Compound & Symmetry & System & Theory & Remark & Result \\
\hline
HfZr2TiN4 & Pmmm & - & SevenNet-l3i5 (machine-learned potential) & without LO-TO splitting & highest zone-center phonon 541 cm⁻¹ \\
ordered V$_3$Mo$_{0.5}$W$_{1.5}$ & Amm2 & - & SG4 & - & volume 14.0 Å³ per atom \\
Zn$_2$Rh$_2$CaB & P4/mmm & - & r²SCAN & - & formation energy -0.53 eV per atom \\
Bi$_6$La$_3$SbAs$_2$ & C2/m & -1% biaxial strain in the (010) plane & optB88-vdW & - & density of states within about 0.4 eV of the Fermi level 0.573 states/eV per atom \\
Ni$_7$Co & Fm$\bar{3}$m & - & PBEsol & - & bulk modulus 235 GPa \\
CuHf$_2$ & P4/mmm & - & LDA+SOC & - & theoretical band gap 0.00 eV \\
AlMo$_2$ & P6$_3$/mmc & - & TPSS & - & density of states within about 0.2 eV of the Fermi level 0.817 states/eV per atom \\
SnY$_2$C & R$\bar{3}$m & - & r²SCAN & - & formation energy -0.71 eV per atom \\
Cd5S3SeTe & Imm2 & - & PET-OMAD-S (machine-learned potential) & - & shear modulus (Hill average) 15.09 GPa; Young's modulus (Hill average) 41.37 GPa; Poisson's ratio (Hill average) 0.371; longitudinal speed of sound in a polycrystal 3.731 km/s; transverse speed of sound in a polycrystal 1.688 km/s; elastic Debye temperature 188.6 K \\
Pd$_2$SrGeP & I4mm & - & r²SCAN & - & lattice constant a 4.328 Å; lattice constant c 9.988 Å; density 7.173 g/cm³; mean distance to the nearest neighbour 2.622 Å \\
Sc$_5$Y$_3$O$_4$ & C2 & - & HSE06 & - & volume 17.3 Å³ per atom \\
NiPdSi$_2$ & Pmm2 & - & HSE06 & doubtful: it includes the strain energy of another functional's geometry & formation energy -0.51 eV per atom \\
K2Na2SSe & P4mm & - & vdW-DF-cx & - & volume 27.6 Å³ per atom \\
AlIn$_4$AsP$_4$ & R3m & - & r²SCAN & - & density 4.520 g/cm³; mean distance to the nearest neighbour 2.507 Å; lattice constant a 4.141 Å; lattice constant c 50.84 Å; mean distance from the P site to its 4 nearest neighbours 2.525 Å \\
Fe3GaAl2 & P4/mmm & -3.6% biaxial strain in the (001) plane, other dimensions held & PBEsol & - & lowest optical phonon at the zone centre (negative if imaginary) 176.8 cm⁻¹ \\
PtTa & P4/nmm & -1.5% biaxial strain in the (100) plane & PBEsol & without LO-TO splitting & highest zone-center phonon 183 cm⁻¹ \\
LaYInGa & P4mm & - & HSE06 & - & density of states within about 0.2 eV of the Fermi level 0.465 states/eV per atom; mean Fermi velocity 4.911 10⁵ m/s \\
Cu2Au & Immm & on the lattice of Pd2Au & rMS-RPBEl & - & density of states within about 0.2 eV of the Fermi level 0.314 states/eV per atom; mean Fermi velocity 9.390 10⁵ m/s \\
V3Fe & Pm-3n & - & AM05 & - & volume 12.1 Å³ per atom \\
MoWSrBaO$_8$ & I$\bar{4}$ & - & BEEF-vdW & - & lowest optical phonon at the zone centre (negative if imaginary) 77.36 cm⁻¹ \\
Cu$_2$Ni & I4/mmm & on the lattice of PdCu2 & r2SCAN+rVV10 & - & theoretical band gap 0.00 eV \\
IrPdCuGa & F-43m & at 2.5 GPa & PET-OMat-S (machine-learned potential) & - & lowest optical phonon at the zone centre (negative if imaginary) 145.5 cm⁻¹ \\
AlFeF$_5$ & Immm & - & PBEsol+DMFT & - & largest lasting moment of a d shell in the paramagnet 3.927 μB; largest instantaneous moment of a d shell 3.937 μB \\
Bi$_3$SbS$_4$Br$_4$ & P1 & +2.4% biaxial strain in the (100) plane, other dimensions held & SevenNet-0+D3(BJ) (machine-learned potential) & - & lowest optical phonon at the zone centre (negative if imaginary) 28.90 cm⁻¹ \\